{"compound": "CoNiSi₄", "space_group": "No. 166", "system": "(112̄0) plane strained biaxially by -0.8%", "method": "DFT-PBE", "density of states N(E) averaged over approximately EF ± 0.4 eV [states/eV per atom]": 0.215, "energy difference ΔE with respect to the unstrained lattice [meV atom⁻¹]": 1.700, "mean in-plane stress σ∥ (positive = tensile) [GPa]": -2.587}
{"compound": "Cd₂Sc", "space_group": "No. 141", "method": "revPBE", "density of states N(E) averaged over approximately EF ± 0.4 eV [states/eV per atom]": 0.841}
{"compound": "Cr₂N₈Ta₅W", "space_group": "No. 12", "system": "FM ordering", "method": "DFT (r2SCAN)", "density of states N(E) averaged over approximately EF ± 0.4 eV [states/eV per atom]": 0.297, "spin polarisation near the Fermi level [%]": 1.92, "maximum local spin moment [Bohr magnetons]": 1.883}
{"compound": "CaCl2-type O₂V", "method": "DFT-PBE", "density of states N(E) averaged over approximately EF ± 0.4 eV [states/eV per atom]": 0.533, "spin polarisation near the Fermi level [%]": 91.36, "maximum local spin moment [Bohr magnetons]": 1.037, "relative energy vs. the Pnma polymorph [meV atom⁻¹]": -27.65}
{"compound": "hexagonal Laves phase Fe₂Sc", "system": "(0001) plane strained biaxially by +1%", "method": "DFT (LDA)", "density of states N(E) averaged over approximately EF ± 0.4 eV [states/eV per atom]": 1.132, "spin polarisation near the Fermi level [%]": -4.20, "maximum local spin moment [Bohr magnetons]": 1.282}
{"compound": "BMo₂PW₂", "space_group": "No. 4", "system": "ε_[100] = +1%, uniaxial", "method": "optB88-vdW", "density of states N(E) averaged over approximately EF ± 0.4 eV [states/eV per atom]": 0.560}
{"compound": "Au₃Fe₃O₈", "space_group": "No. 155", "method": "DFT-PBEsol", "density of states N(E) averaged over approximately EF ± 0.4 eV [states/eV per atom]": 0.549, "spin polarisation near the Fermi level [%]": -55.78, "maximum local spin moment [Bohr magnetons]": 2.439}
{"compound": "PtPdSi2", "space_group": "P21/m", "method": "DFT-PBE", "density of states N(E) averaged over approximately EF ± 0.4 eV [states/eV per atom]": 0.267}
{"compound": "B₄CoFe₂Ni", "space_group": "No. 6", "method": "DFT-PBEsol", "density of states N(E) averaged over approximately EF ± 0.4 eV [states/eV per atom]": 0.565, "spin polarisation near the Fermi level [%]": -34.44, "maximum local spin moment [Bohr magnetons]": 0.778}
{"compound": "Ti2Mo4Co7", "space_group": "R3m", "method": "DFT-PBE", "density of states N(E) averaged over approximately EF ± 0.4 eV [states/eV per atom]": 1.267}
{"compound": "C₂GeTi₃", "space_group": "No. 194", "system": "(0001) plane strained biaxially by +1.6%", "method": "DFT (r2SCAN)", "remark": "doubtful: the average over energy may be far from the value at the Fermi level itself, and can even change the other way", "density of states N(E) averaged over approximately EF ± 0.4 eV [states/eV per atom]": 0.303}
{"compound": "Co₆Ge₆Mg", "space_group": "No. 191", "system": "+3.6% [112̄0] uniaxial strain, lateral dimensions fixed", "method": "DFT (r2SCAN)", "density of states N(E) averaged over approximately EF ± 0.4 eV [states/eV per atom]": 0.482, "energy difference ΔE with respect to the unstrained lattice [meV atom⁻¹]": 14.11, "stress along the uniaxial loading direction (positive for tension) [GPa]": 9.605}
{"compound": "MoS₈TiZr₂", "space_group": "No. 10", "method": "DFT (LDA)", "density of states N(E) averaged over approximately EF ± 0.4 eV [states/eV per atom]": 0.410}
{"compound": "RuIr3O8", "space_group": "C2/m", "system": "+3% shear strain between [001] and [100]", "method": "DFT-PBE", "density of states N(E) averaged over approximately EF ± 0.4 eV [states/eV per atom]": 0.473}
{"compound": "MoS₄Ta", "space_group": "No. 164", "method": "DFT-PBEsol", "density of states N(E) averaged over approximately EF ± 0.4 eV [states/eV per atom]": 0.319}
{"compound": "Hf₂MoN₄Zr", "space_group": "No. 187", "system": "P6̄m2 atomic arrangement with 0% mixed pairs", "method": "DFT-PBEsol", "density of states N(E) averaged over approximately EF ± 0.4 eV [states/eV per atom]": 0.398, "relative energy vs. P3m1 ordering [meV atom⁻¹]": 2.521}